At the HSE06 hybrid DFT level, wurtzite Al0.75Sc0.25N with 4.17% Mg and 4.17% Hf on the cation sublattice (single-domain, fully relaxed Al32Sc12Hf2Mg2N48 supercell, one special quasi-random structure) (remark: the same calculation in r2SCAN+rVV10 missed its lab check) shows a piezoelectric constant d33 of 18.9 pm/V, a piezoelectric constant d31 of -6.9 pm/V, a piezoelectric constant d15 of -2.6 pm/V and a piezoelectric constant d33,f of a clamped film (along c) of 10.81 pm/V.

At the ωB97M-V//r2SCAN+rVV10 level, the reaction O-[C5H13O2Si]* + MoO2Cl2 → O-MoOCl2(O[C5H13O2Si])* at a full inhibitor layer of trimethoxy(propyl)silane (bound by Si(nPr)(OMe)3 + H* → SiC5H13O2* + CH4O; 2.3 per nm²) on hydroxylated monoclinic ZrO2(-111), with 4.5 bridging OH per nm² (1.33 nm² cell) (remark: not checked against measurements; from a constrained structure, not a true saddle; the true top may be higher) shows a transition-state energy (relative to the separated reactants) of 0.30 eV and an activation barrier (from the adsorbed state) of 0.72 eV.

According to B2GP-PLYP-D3(BJ)//ωB97X-D3(BJ), the gas-phase dissociative ionization e⁻ + B(NMe2) → B⁺ + NMe2 + 2 e⁻ (remark: not checked against measurements) has a thermochemical threshold energy at 0 K of 13.60 eV.

At the r2SCAN on HSE06 geometries level, N(O) in rutile stannic oxide (charge +2, spin 1/2, about C1 symmetry, nucleus: Sn with 5 O at 2.02 to 2.06 Å and 1 N at 2.25 Å, 2.25 Å from the atom with the most spin) (remark: this charge is never the stable one) shows a net spin on the atom (in its Voronoi cell) of -0.005 electrons.

According to transition-state theory on optB88-vdW//r2SCAN+rVV10, the reaction Mo(CO)6 → Mo(CO)5* + CO* at a full inhibitor layer of trimethylamine (bound by NMe3 → C3H8N* + ½ H2; 3.3 per nm²), less one molecule per cell, on bare (110) face of molybdenum (cell footprint 1.54 nm², gas pressure set to 10 Pa) (remark: not checked against measurements; from a constrained structure, not a true saddle; the inhibitors move aside, over an unknown barrier; with estimated vibrations) has a log10 of the net rate per site in s⁻¹, ignoring competing reactions (150 °C) of 4.2, a log10 of the net rate per site in s⁻¹, ignoring competing reactions (250 °C) of 4.2 and a log10 of the net rate per site in s⁻¹, ignoring competing reactions (350 °C) of 4.1.

According to detailed balance with unit sticking on rev-vdW-DF2, HN(CH3)2 adsorbed on Si-terminated C49-TiSi2(021) (axes a < c < b) (remark: this method missed its lab check on binding energies) has a log10 of the desorption rate constant in s⁻¹ (200 °C) of 5.9, a log10 of the desorption rate constant in s⁻¹ (300 °C) of 7.8 and a log10 of the desorption rate constant in s⁻¹ (400 °C) of 9.0.

According to HSE06 ΔSCF on r2SCAN geometries, an O atom (neighbours Ga at 1.88 Å (which has 4 O), In at 2.19 Å (6 O), In at 2.21 Å (5 O), In at 2.43 Å (5 O); 3.59 Å from the defect) at interstitial H (charge -1; as H on metal; nearest metals In at 1.9 Å, In at 2.2 Å, In at 2.5 Å, In at 3.4 Å and In at 3.6 Å) in amorphous In-Ga-Zn-O (In:Ga:Zn = 10:1:1) (remark: not checked against measurements; a learned potential made the glass; usually not the lowest form at this charge; includes a lasting rearrangement of the glass; without the cell's charged background, about 0.2 eV higher per unit of positive charge) has a core-level O 1s binding-energy shift (relative to its element's mean in the defect-free film) of 0.02 eV.

According to r2SCAN+rVV10, a 5-layer stack of MoS2 in AbA BaB AcA CaC AcA stacking (sites lettered from the bottom, anions in capitals) (remark: not checked against measurements) has an interlayer binding energy (per interface) of 22.30 meV/Å², an electrostatic potential step (vacuum above minus below) of -57.0 mV and an out-of-plane 2D polarization (positive upward) of -0.505 pC/m.

At the r2SCAN-D4/SMD//B3LYP-D4 level, the aqueous cleavage of the Si-H bond of SiH(SiH3)2-H (a cluster model of silicon) by OH⁻ with N(CH3)4⁺ (3 further explicit waters, etchant at 1 mol/L, its parts already together, an alternative to the lowest path found, associative path) (remark: this method missed its lab check) shows a Gibbs energy barrier at 25 °C (largest rise from the reactants or any minimum reached first) of 77.6 kJ/mol.

According to LAK on r2SCAN geometries, an O atom (bonded to 1 Ga and 3 Zn; 3.85 Å from the defect) at interstitial H (charge -1; as a hydroxyl; nearest metals Zn at 2.5 Å, Zn at 2.5 Å, Zn at 2.6 Å, Zn at 2.6 Å and Zn at 3.1 Å) in amorphous gallium zinc oxide with an atomic Ga:Zn ratio of 1:5 (remark: such values missed their lab check; a learned potential made the glass; metals trap two of the electrons, and in HSE06 such forms are almost never as stable as charge +1; includes a lasting rearrangement of the glass) has a quadrupole coupling C_Q of ¹⁷O of 3.30 MHz.

According to r2SCAN meta-GGA, bulk GaN (P63mc) in which tellurium occupies 2.78% of the nitrogen positions (impurity density 1.2×10²¹ cm⁻³) (without spin-orbit coupling, periodic arrangement of neutral dopant atoms, undoped bulk r2SCAN cell dimensions) (remark: not checked against measurements) has a band velocity relative to the undoped band's (corrected for the array's band folding, at the Fermi surface) of 0.97, a spectral weight kept by the unfolded band (at the Fermi surface) of 86 %, a share of the band on Te (at the Fermi surface) of 0.6 % and a share of the band on the replaced atom before doping (at the Fermi surface) of 1.8 %.

At the r2SCAN+rVV10 level, the ligand transfer F* + BCl3 → Cl* + BFCl2, which hands Cl to a top Hf atom (originally bonded to 5 F and 1 O) on amorphous HfO2 surface with an F coverage of 6.7 nm⁻² (surface unit cell of 1.19 nm²) (remark: not checked against measurements; one patch of a glass that a learned potential made; the surface is metastable, as it has a lower form) shows an adsorption energy before reaction (negative if bound) of -1.36 eV, a reaction energy (from the separated reactants to the separated products) of -0.36 eV, a reaction energy (from the separated reactants to the adsorbed products, before desorption) of -0.75 eV and a desorption energy of the gaseous product of 0.39 eV.

According to optB88-vdW//rev-vdW-DF2, the conversion of adsorbed CH3C(CH)CH2 and adsorbed oxygen into adsorbed CH2C(CH)CH2 and adsorbed OH on Ru(10-15) (remark: the same calculation in rev-vdW-DF2 missed its lab check) has an activation barrier from the separately adsorbed reactants of 1.58 eV.

According to optB88-vdW//rev-vdW-DF2, the fragmentation of adsorbed Si3H8 into SiH3SiH2 and SiH3 adspecies on Si-terminated t-MoSi2(112) (remark: the same calculation in rev-vdW-DF2 missed its lab check) has an activation barrier from the adsorbed reactant of 0.63 eV and an energy of the transition state relative to the gas-phase reactant of -0.01 eV.

According to RPBE at r2SCAN's lattice, the P(Si)-P(Si) associate in β-silicon nitride (P63/m) (charge -2, C1 symmetry, local vibrational mode: the 3rd highest of 4 found about its light atoms, in a phonon gap) (remark: its lab check passed, but had no case like this; further local modes may be missing) has a harmonic wavenumber of 792 cm-1.

According to r2SCAN+rVV10, a single S adatom on the Ni(111) surface (remark: this method missed its lab check on barriers) has a hopping diffusion barrier in the easiest direction of 0.311 eV.